Computed values

Calculations on the (100) CuNb4S8 surface (No. 216) with PBEsol yield a surface energy per unit area of 0.41 J/m2.

With r2SCAN, we obtain for the (331) surface of InTaO3 (Fd-3m) a surface energy per unit area of 0.90 J/m2.

With r2SCAN, we obtain for the (01-18) La4RuGaTe2 surface (No. 166) a surface energy per unit area of 0.53 J/m2.

Calculations on the (11-1) Cd15PdTe15 surface (No. 7) with r2SCAN (remark: perhaps lowered by a distortion) yield a surface energy per unit area of 0.32 J/m2.

With r2SCAN+rVV10, we obtain for the (010) Cs4AsCl3 surface (No. 4) (remark: may be polar) a surface energy per unit area of 0.20 J/m2.

With r2SCAN, we obtain for the (10-10) surface of HfTi3N4 (P63/mmc) a surface energy per unit area of 2.01 J/m2.

Calculations on the (001) Mg2IrO4 surface (No. 74) with r2SCAN yield a surface energy per unit area of 1.39 J/m2.

With r2SCAN, we obtain for the (110) surface of CdSnN2 (Pna21) (remark: may be polar) a surface energy per unit area of 1.45 J/m2.

Calculations on the (211) Heusler HoPd2Pb surface with r2SCAN yield a surface energy per unit area of 1.18 J/m2.

With r2SCAN, we obtain for the (10-14) Ta20N19 surface (No. 166) a surface energy per unit area of 3.00 J/m2.

With r2SCAN, we obtain for the (010) SrBeF4 surface (No. 63) a surface energy per unit area of 0.46 J/m2.

With r2SCAN, we obtain for the (10-11) Cu3MoAsSe3 surface (No. 160) a surface energy per unit area of 0.53 J/m2.

With r2SCAN, we obtain for the (010) ordered Sc0.25Ga0.75N surface (No. 31) a surface energy per unit area of 1.68 J/m2.

With r2SCAN, we obtain for the (001) CsThIr4Ge4 surface (No. 123) a surface energy per unit area of 0.33 J/m2.

Calculations on the (111) SrSnTe2 surface (No. 31) with r2SCAN yield a surface energy per unit area of 0.26 J/m2.

Calculations on the (011) surface of BaCu6Si2 (Cmcm) with r2SCAN yield a surface energy per unit area of 1.19 J/m2.

With r2SCAN, we obtain for the (20-1) surface of KV5Se8 (C2/m) a surface energy per unit area of 0.26 J/m2.

Calculations on the (102) LiZn2InS4 surface (No. 82) with r2SCAN+rVV10 yield a surface energy per unit area of 0.70 J/m2.

With r2SCAN, we obtain for the (113) surface of Ni3PdB2 (Fmm2) (no spin) a surface energy per unit area of 1.93 J/m2.

Calculations on the (01-1) Ag10Si4O13 surface (No. 2) with r2SCAN yield a surface energy per unit area of 0.54 J/m2.

With r2SCAN, we obtain for the (001) W3Al2Si4 surface (No. 5) a surface energy per unit area of 2.21 J/m2.

With r2SCAN, we obtain for the (001) Pd7Se2 surface (No. 14) (remark: perhaps lowered by a distortion) a surface energy per unit area of 1.02 J/m2.

Calculations on the (100) Nd5B4C4Se2S3 surface (No. 64) with r2SCAN+rVV10 yield a surface energy per unit area of 0.44 J/m2.

With r2SCAN+rVV10, we obtain for the (21-30) surface of KTaTe2 (P63/mmc) a surface energy per unit area of 0.52 J/m2.